Calculated properties

r2SCAN+rVV10 run on amorphous SiO₂ with 4.1 OH per 100 Å² of surface, reaction O-[C8H11O2Si]* + HfCl4 → O-HfCl3* + [C8H11O2Si]Cl at a full inhibitor layer of trimethoxy(phenyl)silane (bound by SiPh(OMe)3 + H* → SiC8H11O2* + CH4O; 2.1 per nm²), lateral cell area: 1.45 nm² (remark: one patch of a glass that a learned potential made; the slab has a lower form) finished: reacting Si-Cl distance at the transition state = 2.26 Å, reacting Hf-O distance at the transition state = 2.12 Å, reacting Si-O distance at the transition state = 2.10 Å, reacting Hf-Cl distance at the transition state = 2.67 Å